Computed values

Compound & Space group & Theory & Static refractive index n(0) & Clamped-ion dielectric permittivity ε(∞) & Index of refraction at 589 nm & Optical birefringence (λ → ∞) & Δn at 589 nm & Abbe coefficient \\
\hline
zinc orthotellurate (Zn$_3$TeO$_6$) & P2$_1$/c, no. 14 & r2SCAN shifted to the HSE06 gap & 1.99 & 3.97 & 2.03 & 0.016 & 0.016 & 32 \\